Simulation summary

crystal; case; functional; remark; result
amorphous SiO2 with 4.1 OH/nm²; "bis(ethylcyclopentadienyl)ruthenium adsorbed on a full inhibitor layer of (3-aminopropyl)triethoxysilane (bound by APTES + H* → SiC7H18NO2* + C2H6O; 1.4 per nm²), cell footprint 1.45 nm²"; transition-state theory on optB88-vdW//r2SCAN+rVV10; "not checked against measurements; one patch of a glass that a learned potential made; the slab has a lower form; with estimated vibrations"; "Arrhenius activation energy for molecular desorption (250 °C) 1.01 eV; decadic logarithm of the molecular desorption rate constant in s⁻¹ at 150 °C 6.2; decadic logarithm of the molecular desorption rate constant in s⁻¹ at 250 °C 8.5; decadic logarithm of the molecular desorption rate constant in s⁻¹ at 350 °C 10.1"
amorphous Si3N4 with surface densities of 4.3 NH2 and 4.3 NH per nm²; "MoO2Cl2 adsorbed on a full inhibitor layer of acetylacetone (enol) (bound by Hacac + NH2* → C5H7O2* + NH3; 3.4 per nm²), less one molecule per cell,, cell footprint 1.16 nm²"; transition-state theory on ωB97M-V//r2SCAN+rVV10; "not checked against measurements; one patch of a glass that a learned potential made; the slab has a lower form; with estimated vibrations"; "Arrhenius activation energy for molecular desorption (400 °C) 1.02 eV; decadic logarithm of the molecular desorption rate constant in s⁻¹ at 250 °C 8.6; decadic logarithm of the molecular desorption rate constant in s⁻¹ at 400 °C 10.8; decadic logarithm of the molecular desorption rate constant in s⁻¹ at 550 °C 12.2"